Crystal; Symmetry; Case; Method; Theoretical band gap E_g [eV]
Zr2Si2SeS; P4mm; -; HSE; 0.00
V7Pt; I4/mmm; -; MS1; 0.00
Ir2CuAl; P4mm; in the Ag2CuAl lattice; r²SCAN; 0.00
LaInCu2O4; P-3m1; -; mBEEF; 0.69